First-principles data

## OH-terminated amorphous SiO2 (4.1 OH nm⁻²), bis(tert-butylimido)bis(dimethylamido)molybdenum adsorbed on a full inhibitor layer of butylphosphonic acid (bound by BuPO3H2 + OH* → PC4H10O3* + H2O; 3.4 per nm²), less one molecule per cell,, supercell area of 1.45 nm²
rev-vdW-DF2//r2SCAN+rVV10 results
remark: not checked against measurements; one patch of a glass that a learned potential made; the slab has a lower form
energy of molecular adsorption, with negative values meaning bound: -0.96 eV

## rutile SnO2, Pt substitutional on Sn (Pt_Sn), neutral defect, directionally averaged
PBEsol (partly with r2SCAN force constants) + T-matrix and Boltzmann transport results
remark: the same calculation in r2SCAN missed its lab check
defect density required to reduce the lattice thermal conductivity by 10% at room temperature: 8.5e+19 cm⁻³

## tetragonal Al3Ta [I4/mmm, No. 139], Al–Ta vacancy pair, Al3Ti-type structure
DFT-PBEsol results
remark: not checked against measurements
binding energy of the complex (Al vacancy and Ta vacancy, positive = bound): 0.10 eV

## Br atom adsorbed on the Si-terminated NbSi2(10-12) surface
optB88-vdW//rev-vdW-DF2 results
remark: the same calculation in rev-vdW-DF2 missed its lab check
Ead (negative = bound): -3.22 eV
formation energy with HBr(g) and H2(g) as reference states: -1.59 eV

## β-Si3N4, Ga substitutional on Si (Ga_Si), lowest-energy configuration for each charge state
DFT-HSE06 results
remark: the supercell may bias an open shell's anisotropy; not checked against measurements
rate of change of formation energy with (001) in-plane biaxial tensile strain at charge 0: -219 meV/%
strain derivative of the defect formation energy for uniaxial stress along [100] (tensile strain positive), charge state 0, minimum over defect orientations: -79 meV/%
highest slope of formation energy vs. tensile strain among defect orientations, uniaxial stress along [100], charge 0: -34 meV/%

## S at the coincidence interface of Ir(111) with Al-terminated α-Al2O3(0001), most stable interstitial site, one solute atom per 0.77 nm², matched at 3:1 surface cells, rotated by 30°, Al2O3 strained by -1.1% and -1.1%
DFT-r2SCAN results
remark: not checked against measurements; an idealized interface, with no sites tried inside the Al2O3; the cell's two interfaces act on each other across the thin layer
energy change on moving the solute from a substitutional site in bulk Ir to the segregation site: -0.12 eV

## elementary step MoO2Br* + * → MoO2* + Br* on tetragonal MoSi2(112) with Si termination
harmonic transition-state theory on optB88-vdW//rev-vdW-DF2 results
remark: the same calculation in rev-vdW-DF2 missed its lab check on barriers; the surface itself rearranges
log10 of the forward rate constant in s⁻¹ at 200 °C: 10.3
log10 of the forward rate constant in s⁻¹ at 300 °C: 10.6
log10 of the forward rate constant in s⁻¹ at 400 °C: 10.9

## amorphous ternary oxide containing gallium and zinc in a mole ratio of 2 to 1, Ga atom (bonded to 4 O; 2.81 Å from the defect) at an O vacancy holding two H (charge +2; as one H on metal and a hydroxyl; the missing O was bonded to 3 Ga; nearest metals Ga at 1.6 Å, Ga at 2.0 Å, Ga at 2.3 Å, Zn at 3.1 Å and Ga at 3.2 Å)
HSE06 on r2SCAN geometries results
remark: such values missed their lab check; a learned potential made the glass
⁷¹Ga quadrupolar coupling constant C_Q: -20.9 MHz

## gaseous Sn(tBu)(NMe2)2⁺, singlet, cation of: (tert-butyl)bis(dimethylamido)tin
ωB97X-D3(BJ) results
Sn–C distance (center to ligand): 2.148 angstrom
Sn–N distance (center to ligand): 1.947 angstrom
smallest C–Sn–N valence angle: 121 degrees
max. bond angle C-Sn-N: 127 degrees
nitrogen–tin–nitrogen angle: 112 degrees

## tetragonal Ta2Si [I4/mcm, No. 140]
r2SCAN + defect scattering theory results
remark: not checked against measurements; this defect holds the excess only above a site fraction of about 5e-21 at 400 °C; spin-orbit coupling would change it
dilute-limit residual resistivity increase per at.% of excess Si, off-stoichiometry accommodated by Si antisites on the Ta sublattice: 32.9 μΩ cm

## Ge:N (Fd-3m, [N] = 6.8×10²⁰ cm⁻³, 1.56% of Ge sites), neutral dopants arranged periodically, fixed undoped r2SCAN cell, without spin-orbit interaction, Ec evaluated at L
HSE06 on r2SCAN geometries results
remark: not checked against measurements; the conduction band edge is ill-defined
shift of the lowest split CBM level upon doping: -1.223 eV
fraction of conduction-band-edge spectral weight in the lowest of the split levels: 8 %
shift of the second-lowest split CBM level upon doping: -0.060 eV
spectral weight (split conduction band edge, 2nd-lowest level): 70 %
doping-induced shift of the third-lowest sublevel of the split conduction band edge: 0.011 eV
spectral weight of the third-lowest level into which the conduction band edge splits: 11 %

## gaseous MoOS2, name: oxodisulfidomolybdenum
CCSD(T)//ωB97X-D3(BJ) results
remark: not checked against measurements
adiabatic ionization energy (rearranged cation): 8.69 eV
vertical electron affinity (VEA): 3.07 eV
adiabatic electron affinity Eea: 3.46 eV
first VDE of the corresponding monoanion: 3.84 eV

## hydroxyl-covered monoclinic HfO2(-111) with OH densities of 2.3 nm⁻² (terminal) and 2.3 nm⁻² (bridging), Hf atom (in C6H18HfN3; bonded to 3 N, and to 2 O of the surface) of reacted Hf(NMe2)4 (split into C6H18HfN3 (on Hf and O) and C2H7N (with H from the slab, with no bond to the surface)), adsorption density 0.76 nm⁻²
PBEsol ΔSCF on r2SCAN+rVV10 geometries results
remark: its lab check passed, but had no case like this; its calibration, in a metal, may not carry over; other products may be lower; less sure for a transition metal in a compound
Hf 4f7/2 core ionization energy (relative to the vacuum level of the surface with no adsorbate, calibrated using one experimental peak): 20.28 eV

## bare TiSi2 (001) substrate (C54 phase), Hf atom (bonded to 4 I, and to 2 Si and 2 Ti of the surface) of intact adsorbed HfI4, adsorption density 0.64 nm⁻²
r2SCAN ΔSCF on r2SCAN+rVV10 geometries results
remark: not checked against measurements; the thin slab distorts; the surface is metastable, as it has a lower form; less sure for a transition metal in a compound
shift in Hf 4f7/2 core ionisation energy (binding energy plus adsorbate-free surface work function) relative to hafnium attached to 4 I in HfI4 gas: -4.38 eV
initial-state contribution to ΔCEBE(Hf 4f7/2) w.r.t. Hf bonded to 4 I in an isolated HfI4 molecule, with the work function φ of the adsorbate-free slab added: -2.04 eV
Hf 4f7/2 binding-energy shift due to final-state effects, relative to hafnium bonded to 4 iodine atoms in gaseous HfI4, after adding the work function of the surface without adsorbates: -2.34 eV

## a-In2O3, In atom (with a share of the trapped electrons; neighbours O at 2.16, 2.19, 2.24, 2.28 and 2.36 Å; nearest metal In at 3.07 Å; 1.8 Å from the defect) at an O vacancy (charge 0; the missing O was bonded to 4 In; nearest metals In at 1.6 Å, In at 1.8 Å, In at 2.4 Å, In at 2.5 Å and In at 3.7 Å)
LAK on r2SCAN geometries results
remark: such values missed their lab check, which had only other elements; a learned potential made the glass
C_Q(¹¹⁵In): 141 MHz
η (EFG): 0.75

## gas-phase reaction SiI3OC(CH3)(CHC(CH3)(O)) → SiIOC(CH3)(CHC(CH3)(O)) + I2
CCSD(T)//PBE0-D3(BJ) results
remark: not checked against measurements
reaction enthalpy at 298 K: 189.7 kJ mol⁻¹